Computed values

compound  symmetry  case  theory  remark  result
Ag₂PbGeO₄  I222  at p = 16 GPa  SCAN  -  hole mass (harmonic mean over directions) 0.781 m_e
C6H10O6  C2  -  rVV10  doubtful  hole mass (harmonic mean over directions) 3.182 m_e
RhSrBaH₅  Imm2  +1.2% strain applied along the [100] axis  vdW-DF-cx  doubtful  hole mass (harmonic mean over directions) 1.797 m_e
SrCaV2O7  C2  -  r2SCAN  -  hole mass (harmonic mean over directions) 3.175 m_e; shear modulus (Hill average) 26.99 GPa; Young's modulus (Hill average) 71.73 GPa; Poisson's ratio (Hill average) 0.329; longitudinal speed of sound in a polycrystal 5.635 km/s
Pb₃CdSSe₃  Imm2  ordered, space group Imm2, 50% unlike pairs  MS2  -  hole mass (harmonic mean over directions) 0.138 m_e
TlNO2  P3121  -2.4% biaxial strain in the (0001) plane  optB88-vdW  doubtful  hole mass (harmonic mean over directions) 2.875 m_e
Fe₄Sb₄Se₃S  P1  at p = 10 GPa  PBEsol  doubtful  hole mass (harmonic mean over directions) 0.744 m_e
C₉H₉NO₂  P1̄  (001) biaxial strain, ε = -1.2%  rVV10  doubtful  hole mass (harmonic mean over directions) 6.807 m_e
C₆N₆Te₃  P2₁/m  -  rVV10  -  hole mass (harmonic mean over directions) 0.553 m_e
PbBi₂ZnO₆  R3  -  PBEsol  -  hole mass (harmonic mean over directions) 3.000 m_e
Cd2Mg6S5Te3  P3m1  -1% biaxial strain in the (0001) plane  r2SCAN  -  hole mass (harmonic mean over directions) 0.378 m_e; energy relative to the unstrained cell 1.602 meV/atom; mean in-plane stress, positive in tension -0.898 GPa
InGeO₃  P3̄1m  -  mTASK  -  hole mass (harmonic mean over directions) 0.828 m_e
LaCdPSe  R-3m  -  TASK  -  hole mass (harmonic mean over directions) 0.966 m_e
MgCdZnSe3  P63mc  at 6 GPa  TASK  -  hole mass (harmonic mean over directions) 0.585 m_e; median energy of the optical transitions 7.711 eV
Y₂Sr₂O₅  P4/mmm  -  HSE06  doubtful  hole mass (harmonic mean over directions) 1.247 m_e
AgCuRb₄P₂  Cm  -  PBEsol  -  hole mass (harmonic mean over directions) 1.623 m_e; energy relative to the C2/m order with 100% unlike pairs 1.384 meV/atom
PbZrSn₂O₆  P4mm  at p = 7.5 GPa  PBEsol  doubtful  hole mass (harmonic mean over directions) 0.656 m_e
CsIO₃  R3m  -  PBEsol+D3(BJ)  -  hole mass (harmonic mean over directions) 0.754 m_e
WTl₃O₃F₃  R3  at p = 2 GPa  r2SCAN  -  hole mass (harmonic mean over directions) 2.155 m_e
Si6H16O4P2  P-1  -  vdW-DF3-opt1  doubtful  hole mass (harmonic mean over directions) 1.871 m_e
NaCsGeF₆  P312  -  r2SCAN  doubtful  hole mass (harmonic mean over directions) 3.697 m_e
TiAu₂F₆  P3̄1m  -  r2SCAN  doubtful  hole mass (harmonic mean over directions) 2.767 m_e
double perovskite YNaCs₂Br₆  -  (001) biaxial strain, ε = +1.6%  PBEsol  doubtful  hole mass (harmonic mean over directions) 1.359 m_e
C₄H₈N₂O₄  C2/m  +1.2% shear deformation between [100] and [010]  rVV10  doubtful  hole mass (harmonic mean over directions) 5.265 m_e